Calculated properties

InGaZnO4 (amorphous, low density, 5.24 g/cm³), O atom (bonded to 1 Ga and 2 Zn; 2.81 Å from the defect) at an O vacancy holding one H (charge +1; as H on metal; the missing O was bonded to 2 Ga and 1 Zn; nearest metals Ga at 1.9 Å, Zn at 2.7 Å, Ga at 3.1 Å, Zn at 3.2 Å and Ga at 3.3 Å); r2SCAN meta-GGA (remark: not checked against measurements; a learned potential made the glass; without the cell's charged background, about 0.2 eV higher per unit of positive charge; with the core hole its sign may differ); initial-state O 1s core-level binding energy shift relative to the O average in the defect-free film -0.16 eV; initial-state ΔBE(O 1s) vs. the same atom without the defect -0.07 eV